{"compound": "Rb2NaP", "space_group": "P63/mmc", "system": "(10-10) surface, 4.6 Å film", "method": "sX-LDA", "calculated band gap E_g [eV]": 0.0}
{"compound": "CaPtAuAl2", "space_group": "P4/nmm, no. 129", "system": "neutral Ca-on-Au antisite defect (CaAu), 30-atom host supercell, chemical potentials taken from the elemental phases", "method": "PET-OMAD-S (machine-learned potential)", "E_f [eV]": 1.5}
{"compound": "PtAu", "space_group": "Cmmm, no. 65", "system": "(1 0 0) face, d_slab = 9.7 Å", "method": "r2SCAN", "mean NN distance [Å]": 2.709, "film thickness measured between the outermost atomic centers [Å]": 8.409, "minimum nearest-neighbour distance [Å]": 2.635}
{"compound": "Mg2ZrO4", "space_group": "I41/amd", "system": "Au substituting for Mg, 1 in 8", "method": "DD-r2SCANH", "calculated HOMO-LUMO energy gap ΔE_HL [eV]": 3.207, "net spin magnetic moment per cell [μ_B]": 1, "largest atomic spin magnetic moment [μ_B]": 0.593}
{"compound": "Ga2SiS", "space_group": "I-42d, no. 122", "method": "MACE-MPA-0 (machine-learned potential)", "E_f [eV/atom]": -0.3}
{"compound": "La2YSnN", "space_group": "P2/m, no. 10", "system": "Zr substitutional on Y (ZrY), 1 out of 6", "method": "MACE-MPA-0 (machine-learned potential)", "substitution energy [eV]": 0.6}
{"compound": "clinohedrite (CaH2ZnSiO5)", "system": "N substitutional on O (NO) (site 5 of 5), 1 out of 20", "method": "r2SCAN", "net spin magnetic moment per cell [μ_B]": 1, "largest atomic spin magnetic moment [μ_B]": 0.583}
{"compound": "hcp Ru", "space_group": "P6_3/mmc, no. 194", "system": "(10-11) face, d_slab = 6.1 Å", "method": "LDA", "remark": "doubtful: it includes the strain energy of another functional's geometry", "surface energy σ [J/m^2]": 3.6}
{"compound": "LiTlSe2", "space_group": "I-42d", "system": "(110) surface, 8.4 Å film", "method": "vdW-DF3-opt1", "conduction band minimum below the vacuum level [eV]": 4.8}
{"compound": "YScIn2N4", "space_group": "P2/m", "system": "Ti substituting for Sc, 1 in 4", "method": "PBEsol", "unit-cell edge length a [Å]": 5.610, "b-axis length [Å]": 3.319, "unit-cell edge length c [Å]": 5.746, "mean distance between the dopant and its 6 nearest neighbours [Å]": 2.215, "per-atom volume change ΔV/V_0 [%]": -0.405}
{"compound": "Sc2AsS", "space_group": "R-3m, no. 166", "system": "(11-20) face, d_slab = 9.3 Å", "method": "r2SCAN", "electron work function [eV]": 3.3}
{"compound": "CaLaPt2Ni6B2", "space_group": "P6/mmm", "system": "neutral Ca-on-Pt antisite, 36-atom cell", "method": "HSEsol", "remark": "doubtful: the average over energy may be far from the value at the Fermi level itself, and can even change the other way", "density of states N(E) averaged over approximately E_F ± 0.4 eV [states/eV per atom]": 0.267}
{"compound": "SrSnF6", "space_group": "Fm-3m, no. 225", "method": "SevenNet-l3i5 (machine-learned potential)", "average volume per atom [Å³/atom]": 22}
{"compound": "KAgF5", "space_group": "C2/m", "method": "r2SCAN", "minimum nearest-neighbour distance [Å]": 1.910}
{"compound": "Sc5Pd4Al", "space_group": "P4/mmm, no. 123", "system": "(1 0 1) face, d_slab = 9.7 Å", "method": "r2SCAN", "mean NN distance [Å]": 2.746, "film thickness measured between the outermost atomic centers [Å]": 9.063, "minimum nearest-neighbour distance [Å]": 2.659}
{"compound": "Rb4IrO4", "space_group": "I4/m, no. 87", "system": "(1 0 0) face, d_slab = 12.2 Å", "method": "HISS", "remark": "not the ground state", "VBM depth below vacuum [eV]": 2.8}
{"compound": "Ru3PtGeSi3", "space_group": "P4mm", "method": "PBEsol", "density of states N(E) averaged over approximately E_F ± 0.2 eV [states/eV per atom]": 0.407, "VRH shear modulus G [GPa]": 86.26, "aggregate Young's modulus Y (VRH) [GPa]": 231.8, "elastic stiffness constant C11 [GPa]": 375.7, "elastic stiffness constant C12 [GPa]": 165.6, "elastic stiffness constant C13 [GPa]": 199.6}
{"compound": "Ti2N", "space_group": "P-3m1, no. 164", "system": "neutral Ti vacancy (VTi), supercell size: 27 atoms, chemical potential limit: N-rich", "method": "MACE-MPA-0 (machine-learned potential)", "E_f [eV]": 1.6}
{"compound": "CaMgBi", "system": "(100)-cut slab, thickness ≈ 9 Å, indices referred to the ordered cell, La substituted for the outermost Ca", "method": "r2SCAN", "electron work function [eV]": 3.1}
{"compound": "layered LiNbO2", "system": "Na substitutional on Li (NaLi), doped with 12.5% sodium", "method": "RS-DDH", "calculated largest gap near E_F [eV]": 2.352, "calculated HOMO-LUMO energy gap ΔE_HL [eV]": 2.352}
{"compound": "Rb2NbBr2I4", "space_group": "C2/m, no. 12", "method": "PBEsol", "average volume per atom [Å³/atom]": 37}
{"compound": "Sr3Cu2Ga7", "space_group": "C2/m, no. 12", "system": "(1 0 0) face, d_slab = 4.6 Å", "method": "HSE06", "remark": "doubtful: it includes the strain energy of another functional's geometry", "surface energy σ [J/m^2]": 0.7}
{"compound": "Ti3In", "space_group": "P4/mmm, no. 123", "method": "PBEsol", "density of states N(E) averaged over approximately E_F ± 0.4 eV [states/eV per atom]": 1.538}
{"compound": "PdCu2Sn4", "space_group": "R-3m", "system": "(10-11) surface, 7.3 Å film", "method": "PBEsol", "electron work function [eV]": 4.3}
{"compound": "Sr2NiCu", "space_group": "R3m, no. 160", "method": "PBEsol", "E_f [eV/atom]": -0.1}
{"compound": "La4Cu2O", "space_group": "I4/mmm, no. 139", "method": "r2SCAN", "unit-cell edge length a [Å]": 4.992, "unit-cell edge length c [Å]": 14.36}
{"compound": "BaGaSnSb3", "space_group": "P2_1/m, no. 11", "method": "PBEsol", "E_f [eV/atom]": -0.3}
{"compound": "In2SnO5", "space_group": "Cmcm, no. 63", "system": "(0 0 1) face, d_slab = 5.2 Å", "method": "HSE06", "calculated minimum direct band gap [eV]": 2.240}
{"compound": "SnGe11", "space_group": "C222, no. 21", "method": "revTPSS", "density of states N(E) averaged over approximately E_F ± 0.4 eV [states/eV per atom]": 0.051}
{"compound": "Sc2TiZn3", "space_group": "P4/mmm", "system": "(110) surface, 4.6 Å film", "method": "HSE06", "electron work function [eV]": 4.0}
{"compound": "MgSc3Ir2", "space_group": "P4/mmm, no. 123", "system": "Cd substitutional on Mg (CdMg), 1 out of 4", "method": "HSE06", "substitution energy [eV]": -0.4}
{"compound": "RuPtP", "space_group": "F-43m", "system": "(110) surface, 15.7 Å film", "method": "rMGGAC", "remark": "doubtful", "density of states N(E) averaged over approximately E_F ± 0.2 eV [states/eV per atom]": 0.445}